1. MgCo6Ge6 (space group P6/mmm), (10-11) surface, no spin: r²SCAN electron work function 3.9 eV
2. (01-15)-oriented OsTa4 surface (space group R-3m): r²SCAN electron work function 4.8 eV
3. TbTh3 (space group Pm-3m), (111) surface: r²SCAN electron work function 3.6 eV
4. (001)-oriented HfSc4N5 surface (space group I4/m): r²SCAN electron work function 2.3 eV
5. (013)-oriented Ni4La3P4 surface (space group Immm), without spin polarization: r²SCAN electron work function 2.7 eV
6. Rh2CdGe (space group P4/mmm), (110) surface: r²SCAN electron work function 4.5 eV
7. ScZrSn (space group P63/mmc), (21-30) surface: r²SCAN electron work function 3.7 eV
8. (110)-oriented GaIn4Hf2 surface (space group P4/mbm): r²SCAN electron work function 4.0 eV